B substituting for Si at the coincidence interface of Si-terminated CoSi2(111) with two sheets of graphene, substituting on the most open Si site, one solute atom per 1.10 nm², matched at 3:7 surface cells, rotated by 10.9°, graphene strained by 0.1% and 0.1%; r2SCAN+rVV10 (remark: not checked against measurements; an idealized interface, with no sites tried inside the graphene); ΔE_seg from a substitutional site in bulk CoSi2 (negative = attractive) -0.56 eV
Si substituting for Co at the asymmetric 61.9° grain boundary (1 -5 5)/(-7 -1 1) (Σ17) in fluorite CoSi2, minimum-energy configuration among those tested, 1.98 antisite atoms/nm²; RPBE (remark: not checked against measurements; a lower structure may exist); avg. segregation energy per anti-site atom (ref. substitutional site in bulk CoSi2, negative = attractive) -0.63 eV
S_Si substitutional defect at the coincidence-site-lattice interface of Si-terminated CoSi2(111) and Ru(0001), interfacial solute density of one atom per 0.86 nm², 7:13 surface cells in coincidence at 5.2°, ruthenium layer strained by 2% and 2%; DFT-PBEsol (remark: not checked against measurements; an idealized interface, with no sites tried inside the Ru); energy of the solute at its most stable segregation site minus that on a substitutional site in bulk CoSi2 -0.50 eV
Co substituting for Si at the coincidence interface of Si-terminated CoSi2(111) with Ta-terminated WC-type TaN(0001), substituting for Si 2.9 Å from the interface plane, one antisite atom per 0.86 nm², matched at 7:12 surface cells, rotated by 10.9°, TaN strained by -2.2% and -2.2%; DFT (r2SCAN) (remark: not checked against measurements; an idealized interface, with no sites tried inside the TaN; the antisite atom relaxes over 1 Å off that site); ΔE_seg from a substitutional site in bulk CoSi2 (negative = attractive) -0.34 eV
Co substituting for Si at the coincidence interface of Si-terminated CoSi2(111) with N-terminated wurtzite AlN(000-1), antisite on the Si sublattice at 3.4 Å from the interfacial plane, 1.10 nm² per antisite, 9:13 supercell matching, rotation 13.9°, in-plane strain in AlN of 0.7% and 0.7%; DFT (r2SCAN) (remark: not checked against measurements; an idealized interface, with no sites tried inside the AlN; the antisite atom relaxes over 1 Å off that site); ΔE_seg from a substitutional site in bulk CoSi2 (negative = attractive) -0.46 eV
As replacing Si at the coincidence-lattice interface between Si-terminated CoSi2(111) and β-Si3N4(0001), solute occupying the most compressed Si site, one per 0.49 nm², surface cells matched 4:1, rotated by 0°, Si3N4 strained -1.2% and -1.2%; DFT (r2SCAN) (remark: not checked against measurements; an idealized interface, with no sites tried inside the Si3N4); ΔE_seg from a substitutional site in bulk CoSi2 (negative = attractive) 0.95 eV
C_Si substitutional defect at the coincidence-site-lattice interface of Si-terminated CoSi2(111) and Ti(0001), interfacial solute density of one atom per 0.86 nm², 7:12 surface cells in coincidence at 10.9°, titanium layer strained by -2.2% and -2.2%; RPBE (remark: not checked against measurements; an idealized interface, with no sites tried inside the Ti; the partner has distorted; the interface was relaxed in a higher electronic state; the solute relaxes over 1 Å off that site); energy of the solute at its most stable segregation site minus that on a substitutional site in bulk CoSi2 -2.32 eV
Si-site C at the coincidence heterointerface of CoSi2(111) and cubic (3C) SiC(111) with both surfaces terminated by Si, solute on an Si site 2.3 Å from the interface, one per 1.10 nm², 9:13 cell match, 13.9° rotation, SiC strain 1.5% and 1.5%; DFT (r2SCAN) (remark: not checked against measurements; an idealized interface, with no sites tried inside the SiC); ΔE_seg from a substitutional site in bulk CoSi2 (negative = attractive) -0.88 eV